{"compound": "tetragonal SrMg12", "space_group": "I4/mmm", "method": "r²SCAN", "bulk modulus B0 [GPa]": 36}
{"compound": "trigonal Hf6CN", "space_group": "P-31c", "method": "r²SCAN", "bulk modulus B0 [GPa]": 154}
{"compound": "rhombohedral PbNiF6", "space_group": "R-3", "method": "r²SCAN+U", "bulk modulus B0 [GPa]": 32}
{"compound": "Ca2YRuO6", "space_group": "Pc", "method": "r²SCAN", "bulk modulus B0 [GPa]": 144}
{"compound": "triclinic Cu9Ti2O6(B2O5)2(BO3)2", "space_group": "P-1", "method": "r²SCAN", "bulk modulus B0 [GPa]": 70}
{"compound": "InGaO3", "space_group": "R-3", "method": "r²SCAN", "bulk modulus B0 [GPa]": 202}
{"compound": "hexagonal Zr5Pb3", "space_group": "P6_3/mcm", "method": "r²SCAN", "bulk modulus B0 [GPa]": 105}
{"compound": "zinc-blende AlP", "space_group": "F-43m", "method": "r²SCAN", "bulk modulus B0 [GPa]": 90, "experiment": "bulk modulus = 95 GPa"}
{"compound": "Sc6NbTe2", "space_group": "P-62m", "method": "r²SCAN", "bulk modulus B0 [GPa]": 64}
{"compound": "monoclinic CsH3Se2O8", "space_group": "P2_1/c", "method": "r²SCAN", "bulk modulus B0 [GPa]": 14}
{"compound": "BaSrPd2P2", "space_group": "P-3m1", "method": "r²SCAN", "bulk modulus B0 [GPa]": 77}
{"compound": "double perovskite Ba2CaMoO6", "method": "r²SCAN", "bulk modulus B0 [GPa]": 123}